formula	symmetry	case	functional	remark	result
LaPtGe3	I4mm, No. 107	-	r2SCAN meta-GGA	-	DOS within ~0.4 eV of E_F 0.267 states/eV per atom
Fr2PdH6	Fm-3m, No. 225	-	r2SCAN meta-GGA	-	average electron effective mass 1.05 m_e
TaMoS3Se	Cm, No. 8	sheet, 3 layers	r²SCAN+D3(BJ)	-	cleaving energy 0.50 J/m2
CaAuPb2	P4/nmm, No. 129	-	r²SCAN+SOC	-	calculated E_g 0.00 eV
MgCoZn11	P-1, No. 2	neutral zinc vacancy (next to 1 Co, 1 Mg and 12 Zn), 26-atom cell, from the pure elements	HSE06 hybrid DFT	doubtful: it includes the strain energy of another functional's geometry	defect formation enthalpy ΔH_f 0.38 eV
BiNiF6	R-3, No. 148	arsenic dopant on a bismuth site, 1 in 4	DFT (PBEsol)	-	DOS within ~0.4 eV of E_F 0.367 states/eV per atom; DOS spin polarization near E_F -10.83 %; largest atomic spin magnetic moment 1.301 μ_B
La3ZnIn2	P4/mmm	-	r2SCAN meta-GGA	-	E_f -0.54 eV/atom
Ni6CuAl5	Immm, No. 71	-	DFT (PBEsol)	-	E_f -0.58 eV/atom
In4Au3SnBi	P3m1	Ge substituting for In (site 4 of 4), 1 in 16	HSE06 hybrid DFT	-	energy of substitution 0.71 eV
AgIn4	I4/m, No. 87	(001) slab, 9.8 Å film	r2SCAN meta-GGA	doubtful: the cells may differ in a second way, such as a distortion that only some of them made, so their differences needn't come from the stated change	surface energy σ 0.27 J/m2
zinc-blende GaSb	-	-	DFT-LDA	-	cell volume per atom 28.1 A^3/atom
A15 V3Al	-	palladium dopant on an aluminum site, 1 in 8	r2SCAN meta-GGA	doubtful	total magnetic moment per cell 7.91 μ_B